Computed values

Formula	Space group	Case	Method	Remark	Result
Li4GeO4	Cmcm, #63	self-trapped hole (STH)	DFT-r2SCAN	-	self-trapping energy 0.81 eV; level position above the VBM 2.10 eV; lattice distortion energy 1.29 eV; activation energy for hopping 0.08 eV
Sr3Mn2WO9	P-3m1	-	DFT-r2SCAN	-	formation energy from the elements -2.8 eV/atom
(201) calcium ferrite-type MgAl2O4 surface	-	Al termination above O	DFT-r2SCAN	-	offset of occupied surface levels above the VB edge 0.98 eV; bulk CBM minus lowest unoccupied surface-state energy 1.06 eV; isotropic part of the surface stress tensor (positive for tension) 3.8 N/m
quartz (SiO2)	P3221, #154	F_i–B_Si center	DFT-HSE06	B_Si–F_i(0) can rearrange into a lower defect; B_Si–F_i can rearrange into a lower defect; F_i(+1) can rearrange into a lower defect; F_i can rearrange into a lower defect	E_b (p-type limit, E_F = E_v, isolated defects minus complex) 1.47 eV
Ba2SrO3	Immm, #71	Sr_Ba center, in the growth that favours it most	r2SCAN with HSE06 band edges	-	charge-state +1 formation energy (E_F at the VB maximum) -0.20 eV; charge-state 0 formation energy (E_F at the VB maximum) -0.09 eV
(211) Ti2Pd2InBi surface	I-42d, #122	half a plane of TiIn termination above Pd and TiIn, from the bulk band edges	DFT-r2SCAN	-	E_vac − E_CBM 3.9 eV
Ca2HfZrO6	P21/c, #14	Al_Zr center	r2SCAN with HSE06 band edges	-	no-phonon line energy for electron trapping by the defect in charge state 0 4.61 eV; relaxation energy for electron capture in charge state 0 1.31 eV; average phonon energy for electron capture in charge state 0 55 meV; lower-bound estimate of the Huang–Rhys parameter S for electron trapping in charge state 0 23.7; classical barrier for electron capture by multiphonon emission at a center of charge 0 2.08 eV; luminescence peak if a centre of charge 0 captures an electron radiatively 3.30 eV
Ca2HfS4	Cmmm	(010) surface, ending in HfS2 over S, from the bulk band edges	DFT-r2SCAN	-	E_vac − E_CBM 4.6 eV
YPtSi	Pnma	(001) surface, ending in PtSi over Y	DFT-r2SCAN	-	surface energy γ 1.8 J m⁻²
(0001) Zr5MnSb3 surface	P-62m, #189	half a plane of Zr termination above Mn and, on the other side, half a plane of Zr termination above Zr3Sb3	DFT-r2SCAN	-	average surface energy 1.35 J m⁻²; mean tensile surface stress averaged over in-plane directions 2.1 N/m
(001) LaNiGa surface	P21/c, #14	Ni termination above LaGa	DFT-r2SCAN	-	surface relaxation Δz of the outer Ni atoms (relative to the slab center, outward positive) -0.17 Å
(01-15) Sr3Nb2O8 surface	R-3m, #166	O termination above 2 O	DFT-r2SCAN	-	offset of occupied surface levels above the VB edge 0.23 eV; bulk CBM minus lowest unoccupied surface-state energy 0.23 eV; isotropic part of the surface stress tensor (positive for tension) 1.4 N/m